DFT results

1. Ba2Sr2Ti2Te7Se (space group P1, #1): r²SCAN theoretical lowest direct band-gap energy E_dir 1.477 eV
2. In4Al3N7 (space group R3m, #160): HSE06 theoretical lowest direct band-gap energy E_dir 1.498 eV
3. Sn3SeS5 (space group R3, #146): DSH theoretical lowest direct band-gap energy E_dir 2.558 eV
4. Ag2Al2STeSe2 (space group C2, #5), (001)-plane biaxial strain: +1%, cell clamped out of plane: HSE06 theoretical lowest direct band-gap energy E_dir 2.252 eV
5. rosiaite-type calcium metaantimonate, (0001)-plane biaxial strain: -4.5%: HSE06@PBE theoretical lowest direct band-gap energy E_dir 5.568 eV
6. AgHg2InTe4 (space group I-42m, #121): revM11 theoretical lowest direct band-gap energy E_dir 4.047 eV
7. Ga2TeS (space group P63mc, #186), (0001)-plane biaxial strain: +2.4%, cell clamped out of plane: r2SCAN+D4 theoretical lowest direct band-gap energy E_dir 1.021 eV
8. BaCa2Br6 (space group P-31m, #162), under uniaxial strain of -1.2% in the [0001] direction: r²SCAN theoretical lowest direct band-gap energy E_dir 5.407 eV